DFT results

| Formula | Space group | Functional | Remark | Density of states within about 0.2 eV of the Fermi energy [states/eV per atom] |
|---|---|---|---|---|
| In4NP3 | P-43m | PBE | doubtful | 0.030 |